Calculated properties

ωB97X-D3(BJ) run on gaseous Sn(iPr)(NMe2)2⁺, singlet, cation of: bis(dimethylamido)(isopropyl)tin finished: zero-point energy correction = 7.083 eV
DFT-LDA run on polar Pca2₁ phase of Hf0.5Zr0.5O2 with 3.12 cat.% Lu and 3.12 cat.% Ta, cell and ions relaxed to zero stress, single Hf15Zr15LuTaO64 SQS cell, single-domain state, 1 along the long axis, 3 along P measured from the fluorite phase (remark: not checked against measurements) finished: stress-form piezoelectric constant (e33) = -1.60 C m⁻², stress-form piezoelectric constant (e31) = -1.30 C m⁻², stress-form piezoelectric constant (e32) = -1.51 C m⁻², stress-form piezoelectric constant (e15) = -0.18 C m⁻², stress-form piezoelectric constant (e24) = 0.74 C m⁻²
optB88-vdW//rev-vdW-DF2 run on splitting of adsorbed NH2 into adsorbed NH and one hydrogen adatom on the silicon-terminated (210) face of TiSi (axis lengths b < c < a) (remark: the same calculation in rev-vdW-DF2 missed its lab check) finished: E_a from the adsorbed reactant = 0.89 eV
RPBE ΔSCF on r2SCAN+rVV10 geometries run on clean C54 TiSi2(001) surface, surface Ti atom (bonded to 6 Si, and to N of the adsorbate; 0.1 Å below the adsorbate-free surface's top heavy atom) beside reacted NO (split into N (on Si and Ti) and O (on Si and Ti)), coverage 0.64 × 10¹⁴ cm⁻² (remark: its lab check passed, but had no case like this; the thin slab distorts; the surface is metastable, as it has a lower form; its calibration, in a metal, may not carry over; other products may be lower) finished: Fermi-referenced Ti 2p3/2 XPS binding energy calibrated to a single measured peak = 453.91 eV
PBE0-D3(BJ) run on gas-phase reaction SiMe3(SiH3) → SiMe2(SiH3) + Me finished: initial-state Si-C bond length for the ligand that is lost = 1.878 Å, sum of Wiberg-Mayer bond orders to the leaving ligand = 0.92, relaxed stretching force constant of the bond being broken = 278 N/m, D_e to unrelaxed fragments = 409 kJ/mol
optB88-vdW//r2SCAN+rVV10 run on bare Mo(110), reaction SiMe2(nBu)(NMe2) → SiMe2(nBu)* + NMe2* (SiMe2(nBu)(NMe2) = butyl(dimethylamino)dimethylsilane), 1.12 nm² cell (remark: not checked against measurements) finished: ΔE_rxn (separated reactants → adsorbed products, surface annealed) = -2.03 eV
DFT (PBEsol) run on graphene-supported single Hf adatom (remark: the same calculation in r2SCAN+rVV10 missed its lab check on metal adatoms; functionals disagree on its spin) finished: adsorption energy referenced to the isolated gas-phase atom (negative if bound) = -1.957 eV
r2SCAN+rVV10 run on AlN(0001), with three F for every four top Al atoms, etch step *AlF + *N + HF(g) + H2O(g) → *AlF-F + *N-H + H2O(g) (HF splitting its H-F bond over AlF and N, with H2O as the proton's relay), initial N–Al bond lengths of 1.91, 1.93, 1.94 and 1.95 Å for one N at the site, 1.00 nm² cell (remark: one edge is a state of the slab's back; the polar slab has an unscreened field) finished: vacuum-referenced highest occupied eigenvalue of the slab prior to the step = -8.38 eV, E_LUMO − E_vac of the slab before reaction = -4.91 eV
r2SCAN-D4//ωB97X-D3(BJ) run on gas-phase reaction e + SiFBrI → SiFBr + I⁺ + 2e (remark: not checked against measurements) finished: thermodynamic threshold (T = 0 K) = 12.03 eV
LAK on r2SCAN geometries run on amorphous oxide of In and Zn in the atomic ratio 5:1, In atom (neighbours O at 2.01, 2.11, 2.12, 2.14 and 2.21 Å; nearest metal In at 3.15 Å; 5.15 Å from the defect) at an O vacancy (charge +1; the missing O was bonded to 1 In and 2 Zn; nearest metals Zn at 1.8 Å, In at 2.0 Å, Zn at 2.3 Å, In at 3.1 Å and In at 3.6 Å) (remark: not checked against measurements; a learned potential made the glass; it may ionize in a larger cell; the isotropic part lacks core polarization; this form is never the stable one in HSE06) finished: ¹¹⁵In hyperfine tensor average (A_xx + A_yy + A_zz)/3 = 56.7 MHz, principal value of A(¹¹⁵In) with the smallest magnitude = 53.9 MHz, second-strongest principal hyperfine coupling to the indium-115 nucleus = 54.3 MHz, strongest principal hyperfine coupling to the indium-115 nucleus = 61.9 MHz
ωB97M-V/SMD//B3LYP-D4 run on Ge wet-etch step modeled by Ge-Ge cleavage of the Ge(GeH3)(OH)2-GeH3 cluster with HF in water, 3 extra explicit H2O, [etchant] = 1 M, associative pathway (remark: this method missed its lab check; the change with temperature is unreliable; ωB97M-V's barriers for Ge and SiGe are far above those from measured etch rates) finished: overall free-energy barrier ΔG‡ (80 °C, largest climb from the reactants or any earlier minimum) = 140.3 kJ/mol, log10 of the Eyring rate constant per bond (s⁻¹) at 80 °C and 1 M etchant = -7.9
scalar-relativistic PBE0 run on titanium–thallium neutral-atom pair in isolation, lowest-energy electronic solution found, classical scattering integral over the repulsive part of the pair potential, energy as E_CM (remark: not checked against measurements) finished: transport cross-section σ_tr at E = 100 eV = 4.80 Å², transport cross-section σ_tr at E = 300 eV = 2.94 Å², transport cross-section σ_tr at E = 1000 eV = 1.61 Å², transport cross-section σ_tr at E = 3000 eV = 0.861 Å²
r2SCAN on r2SCAN+rVV10 geometries run on bare TiN(100) surface, N atom (bonded to 2 H and C, and to Ti of the surface) of intact adsorbed BuNH2, coverage 0.86 × 10¹⁴ cm⁻² (remark: the hole is probably overscreened in this small cell) finished: Bader atomic charge q(N) in the core-hole final state, hole charge counted = -1.39 e, adsorbate's uptake of Bader electrons in response to core ionisation (overstates the charge transfer) = 0.67
HSE06 hybrid DFT run on interstitial H in amorphous InGaZnO4 (cooled at 270 K/ps), 32 sampled sites that can trap electrons, Fermi level at the conduction band minimum (remark: a learned potential made the glass) finished: percentage of sites with q = +1 as the lowest-energy charge state = 100 %
rev-vdW-DF2//r2SCAN+rVV10 run on Si(100)-(2×1) with one NH2 and one H per dimer, all NH2 on the same side of the dimer row, reaction N-H* + HfCl4 → N-HfCl3* + HCl (first ligand exchange), 1.18 nm² slab cell (remark: r2SCAN+rVV10 missed its lab check on barriers; a higher saddle may lie on the way) finished: ΔE‡ (from the adsorbed state) = 0.96 eV, TS energy vs. separated reactants = -0.62 eV, reverse barrier height with respect to an intermediate = 0.46 eV, overall kinetic barrier for reaction and desorption (largest cumulative climb between any state and a later one) = 2.06 eV
transition-state theory with Eckart tunneling on PBE0-D3(BJ)//ωB97X-D3(BJ) run on the gas-phase ligand exchange MoOCl3 + SiH3N(CH3)2 → MoO(N(CH3)2)Cl2 + SiH3Cl (remark: not checked against measurements; overstated, as the saddle lies below the reactants) finished: log₁₀ of the second-order rate constant (cm³ molecule⁻¹ s⁻¹) in the infinite-pressure limit at 100 °C = -12.6, log₁₀ of the second-order rate constant (cm³ molecule⁻¹ s⁻¹) in the infinite-pressure limit at 200 °C = -13.3, log₁₀ of the second-order rate constant (cm³ molecule⁻¹ s⁻¹) in the infinite-pressure limit at 300 °C = -13.8, log₁₀ of the second-order rate constant (cm³ molecule⁻¹ s⁻¹) in the infinite-pressure limit at 400 °C = -14.0
DFT-LDA run on Zn/Ti co-doped rocksalt GaN with 4.17% Zn and 4.17% Ti on the cation sites, zero stress, one Ga44Zn2Ti2N48 special quasirandom structure (SQS) (remark: the same calculation in r2SCAN+rVV10 missed its lab check) finished: total energy difference with respect to the wurtzite phase = 799.5 meV per formula unit
r2SCAN meta-GGA run on oxygen vacancy in amorphous indium–gallium–zinc oxide (In:Ga:Zn atomic ratio 2:1:1), simulation cell of 171 atoms, sample ID 3 (remark: a learned potential made the glass; not checked against measurements) finished: average site energy over all O sites, referenced to the lowest-energy configuration found, q = +2, local relaxation only = 1.44 eV, site-to-site standard deviation of the energy across all O sites, charge state +2, local relaxation only = 0.52 eV
transition-state theory on optB88-vdW//r2SCAN+rVV10 run on amorphous SiO2 with 4.1 OH per nm², carrying the product of O-H* + Mo(C6H6)2 → O-Mo(C6H6)(C6H6·H)*, reaction Mo(C6H6)(C6H6·H)* + H2 → MoH(C6H6)* + C6H6·H2, 1.45 nm² cell, gas at 10 Pa (remark: not checked against measurements; a lower path may exist; one patch of a glass that a learned potential made; the precursor's own reaction is doubtful; the saddle covers only part of the step; the slab has a lower form) finished: log10 of the rate constant from the adsorbed state in s⁻¹ at 250 °C = 1.5
PBE0-D3(BJ) run on gaseous cyclo[CH(SiH3)CHCHCHCH] finished: molecular dipole moment = 0.35 D, energy of the highest occupied molecular orbital (HOMO) = -6.51 eV, calculated ΔE_HOMO-LUMO = 5.84 eV, vibrational energy at 0 K = 284.3 kJ/mol, standard molar entropy at 298 K = 328 J/(mol K)
RPBE//rev-vdW-DF2 run on surface dissociation step CH2N* + * → CH2* + N* on Co/Si-terminated CoSi(100) (remark: not checked against measurements) finished: ΔE_r (each adsorbed species calculated separately) = 0.41 eV
PBEsol on HSE06 geometries run on wurtzite OZn [P63mc, hexagonal], point defect Sn_Zn, charge +1, spin 1/2, about C3v symmetry, nucleus: Zn with 4 O at 1.95 to 2.04 Å, 3.31 Å from the atom with the most spin, mean of 3 alike (remark: probably depends on the cell's size) finished: quadrupole coupling constant of ⁶⁷Zn = 14.8 MHz, Voronoi spin population of the atom = 0.008 electrons
scalar-relativistic ωB97M-V run on an isolated pair of neutral Kr and Ba atoms, lowest electronic state found, relative to the separate atoms (remark: not checked against measurements) finished: energy relative to the separated atoms at R = 0.8 Å = 602.4 eV, energy relative to the separated atoms at R = 0.9 Å = 388.0 eV, energy relative to the separated atoms at R = 1 Å = 262.6 eV, energy relative to the separated atoms at R = 1.1 Å = 183.5 eV, energy relative to the separated atoms at R = 1.2 Å = 130.7 eV, energy relative to the separated atoms at R = 1.3 Å = 93.44 eV
RPBE run on interstitial N at the metastable form of the coincidence interface of Al3Sc(111) with N-terminated wurtzite AlN(000-1), 1 solute per 1.16 nm², 4:13 surface unit cell match, twist angle 13.9°, AlN strain 3.2% and 3.2% (remark: the same calculation in r2SCAN missed its lab check; an idealized interface, with no sites tried inside the AlN; the clean interface may be only metastable; the fracture surfaces are metastable; the conductor would break within itself first; includes a transfer of charge that parted faces wouldn't have) finished: ΔW_sep per solute atom (Rice-Wang), solute on the AlN fracture surface, negative for embrittlement = 1.17 eV
PBEsol on rescaled r2SCAN geometries run on Al2Au [Fm-3m, cubic], point defect N_i, NH3/H2 atmosphere at 1 bar per gas, in the absence of compound formation (remark: not checked against measurements) finished: log₁₀ c_eq (dissolved N atoms per host atom, T = 100 °C) = -27.7, log₁₀ c_eq (dissolved N atoms per host atom, T = 400 °C) = -14.3, log₁₀ c_eq (dissolved N atoms per host atom, T = 800 °C) = -7.9
scalar-relativistic r2SCAN run on vanadium–yttrium neutral-atom pair in isolation, unrestricted formalism, lowest electronic state obtained finished: ⟨S**2⟩ at r = 0.25 Å = 0.00, ⟨S**2⟩ at r = 0.3 Å = 0.00, ⟨S**2⟩ at r = 0.35 Å = 6.00, ⟨S**2⟩ at r = 0.4 Å = 6.01, ⟨S**2⟩ at r = 0.45 Å = 6.01, ⟨S**2⟩ at r = 0.5 Å = 0.00
harmonic transition-state theory on rev-vdW-DF2 run on surface reaction SiH2F_ads → SiH2_ads + F_ads on single-crystal Ir(211) (remark: this method missed its lab check on barriers) finished: log10 of the reverse rate constant in s⁻¹ at 300 °C, per site at unit coverages = 7.7
optB88-vdW//r2SCAN+rVV10 run on bare W(110), reaction [C5H14NSi]* + Zr(NMe2)4 → NMe2* + [C5H14NSi]Zr(NMe2)3* (Zr(NMe2)4 = tetrakis(dimethylamido)zirconium) at a full inhibitor layer of (dimethylamino)trimethylsilane (bound by SiMe3(NMe2) → SiC5H14N* + ½ H2; 2.0 per nm²), 1.48 nm² cell (remark: not checked against measurements) finished: apparent activation energy relative to the separated reactants = 1.38 eV, barrier height measured from the adsorbed state = 2.28 eV, final-state energy with products adsorbed, relative to reactants at infinite separation = 0.00 eV
RPBE on r2SCAN+rVV10 geometries run on single Nb atom on Se-deficient freestanding monolayer 1T-PtSe2, one Se atom removed from the top surface (remark: the same calculation in r2SCAN+rVV10 missed its lab check) finished: saddle-point energy for passing through, measured from the free-atom limit = -2.67 eV
r2SCAN with HSE06 band edges run on ferroelectric orthorhombic HfO2, point defect Sc_Hf, optimal growth conditions for doping, Sc at -8.01 eV and Hf at -9.15 eV on a chemical-potential scale where the pure elements are 0 (remark: not checked against measurements) finished: charge-state +1 formation energy (E_F at the VB maximum) = 0.89 eV, charge-state -1 formation energy (E_F at the VB maximum) = 2.52 eV, ΔH_f (E_F = E_VBM + E_g/2) = -0.52 eV
PBE0-D3(BJ)//ωB97X-D3(BJ) run on gas-phase dissociation AlH2(NEtMe2) → AlH2 + NEtMe2 (remark: not checked against measurements) finished: bond dissociation energy at 0 K = 1.19 eV
ωB97M-V/SMD//B3LYP-D4 with no outer waters run on MoO2F3(H2O)⁻ (aq), singlet with a distorted octahedral ligand arrangement finished: min. Mo-F Wiberg bond order (WBO) = 0.44, highest Wiberg bond index (WBI) between Mo and F = 0.56, lowest Mo–oxo Wiberg bond index = 1.69, greatest Wiberg BO of any Mo–oxo bond = 1.75, Wiberg bond index between molybdenum and the aqua ligand = 0.15